Simulation summary

Within PBEsol on HSE06 geometries, a Ge dangling bond (backed by three Ge) (charge 0; spin moment 1 μB; 0.9 Å into the Ge from the interface; nearest its centre are Ge at 0.0 Å, Ge at 2.4 Å and Ge at 2.4 Å) in a stack of GeO2/Ge(110) (remark: atoms' shifts narrowly missed their lab check; one small model of the interface) is found to have a defect-induced initial-state Ge 2p core-level shift for one atom 0.0 Å from the defect center of -0.06 eV, a defect-induced ΔEB(Ge 2p) (initial state, averaged over 2 atoms 2.4 Å from the defect center, lower of 2 distinct values there) of -0.04 eV, a change in Ge 2p binding energy on introducing the defect (initial-state model, single atom, higher in value of 2 kinds of site 2.4 Å from the defect centre) of 0.01 eV, a defect-induced initial-state O 1s core-level shift for one atom 3.3 Å from the defect center of -0.03 eV, a defect-induced initial-state O 1s core-level shift for one atom 3.4 Å from the defect center of -0.01 eV and a defect-induced initial-state O 1s core-level shift for one atom 3.5 Å from the defect center of 0.00 eV.
Within PBEsol on HSE06 geometries, a Si dangling bond (backed by two Ge and one O) with added CH3 (charge 0; 1.1 Å into the amorphous SiO2 from the Si0.75Ge0.25/SiO2 interface at the channel's lower face; nearest its centre are C at 0.1 Å, H at 1.1 Å and H at 1.2 Å) in a stack of HfO2/SiO2 on Si0.75Ge0.25(001) pseudomorphically strained to Si (remark: atoms' shifts narrowly missed their lab check; one small model of the interface; the alloy is an ordered stand-in) is found to have a defect-induced initial-state Ge 2p core-level shift for one atom 3.6 Å from the defect center of -0.01 eV, a defect-induced initial-state Si 2p core-level shift for one atom 3.7 Å from the defect center of 0.02 eV, a defect-induced initial-state O 1s core-level shift for one atom 3.7 Å from the defect center of 0.02 eV, a defect-induced initial-state O 1s core-level shift for one atom 3.9 Å from the defect center of 0.01 eV, a defect-induced initial-state Si 2p core-level shift for one atom 4.0 Å from the defect center of -0.01 eV and a defect-induced initial-state O 1s core-level shift for one atom 4.1 Å from the defect center of 0.00 eV.